PW91 gives IrNi₂AgAl₄ (P4/mmm, tetragonal) a DOS near EF (about ±0.2 eV) of 0.422 states/eV per atom. PBEsol predicts that Th₂BiN₂ (I4/mmm, tetragonal) (P = 2 GPa) has a DOS near EF (about ±0.2 eV) of 0.176 states/eV per atom. PBE predicts that ScTaN₂ (P6₃/mmc, hexagonal) (+1.5% shear, axes [112̄0] and [0001]) has a DOS near EF (about ±0.2 eV) of 0.016 states/eV per atom, a strain energy Es of 1.474 meV/atom and a tangential stress of 2.879 GPa. PBE gives Ru₂Co (P6₃/mmc, hexagonal) a DOS near EF (about ±0.2 eV) of 0.990 states/eV per atom, a spin polarization around the Fermi energy of -2.64 % and a maximum local spin moment of 1.105 μ_B. PBE+D3(BJ) gives NbHfSe₂Te₂ (P6̄m2, hexagonal) (P = 3 GPa) a DOS near EF (about ±0.2 eV) of 0.734 states/eV per atom. optB88-vdW predicts that Au₂PdAg (F4̄3m, cubic) (fixed Au₂NiAg cell) has a DOS near EF (about ±0.2 eV) of 0.278 states/eV per atom and an average vF of 9.749 10⁵ m/s. PBEsol gives Ti₂CSi (R3̄m, rhombohedral) (-0.8% isotropic strain within the (0001) plane) a DOS near EF (about ±0.2 eV) of 0.458 states/eV per atom, an average vF of 4.087 10⁵ m/s, a strain energy Es of 2.157 meV/atom and a mean in-plane stress (negative in compression) of -2.672 GPa. r2SCAN gives TiWO₄ (Cmmm, orthorhombic) (+1.2% isotropic strain within the (001) plane) a DOS near EF (about ±0.2 eV) of 0.615 states/eV per atom.